H3In (space group R-3c), at the lattice parameters of RuH3 by DFT (PBEsol) → average DOS within approximately ±0.4 eV of the Fermi level 0.053 states/eV per atom